Simulation summary

When Zr9Si15Ge2C22 (P3) (two dopants in close proximity) is calculated with HSE, the calculated energy gap between occupied and unoccupied states is 0.053 eV and the largest atomic spin magnetic moment is 0.000 μB.
When SrLa2S2F4 (I4/mmm) is calculated with DD-r2SCANH, the calculated largest gap near E_F is 3.608 eV and the calculated energy gap between occupied and unoccupied states is 3.608 eV.
When a substitutional Te impurity at the Sb site in Sr4PSbI2 (P2/m) (1 out of 4) is calculated with r2SCAN+D3(BJ)-ATM, the calculated largest gap near E_F is 1.395 eV and the calculated energy gap between occupied and unoccupied states is 0.000 eV.
When Sc2IrNi3 (R-3m) is calculated with GGA-PBEsol, the DOS within ~0.4 eV of E_F is 0.888 states/eV per atom.
We ran LDA on the (100) face of MgAuZn2 (I-4m2) (slab thickness = 12.2 Å) and found that its DOS within ~0.2 eV of E_F is 0.272 states/eV per atom.
When the (100) face of Sc5Sb4S (I4/mmm) (slab thickness = 6.0 Å) is calculated with r²SCAN, the DOS within ~0.2 eV of E_F is 0.578 states/eV per atom.
When a substitutional Br impurity at the O site in beta-PbO2 (1 out of 16) is calculated with mBEEF (remark: doubtful: it includes the strain energy of another functional's geometry), the energy of substitution is 1.70 eV.
When a substitutional Sr impurity at the Ti site in LiNbO3-type MgTiO3 (1 out of 8) is calculated with SCAN0, the calculated energy gap between occupied and unoccupied states is 3.158 eV, the net μ_spin per cell is 2 μB and the largest atomic spin magnetic moment is 0.584 μB.
When In3ScO6 (R-3) is calculated with HSE, the calculated bandgap energy is 3.47 eV.
When Tl2PdClBr3 (Amm2) is calculated with r²SCAN, the average volume per atom is 33.8 Å³/atom.
We ran rMS-RPBEl on a neutral Mo antisite on the Se site (site 3 of 4) in a sheet of WMo3Se4Te4 (calculated in a cell of 72 atoms) and found that its net μ_spin per cell is 2 μB and its largest atomic spin magnetic moment is 1.703 μB.
We ran GGA-PBEsol on the (10-10) face of YRhZn (P-62m) (slab thickness = 6.1 Å) and found that its surface energy is 1.56 J/m².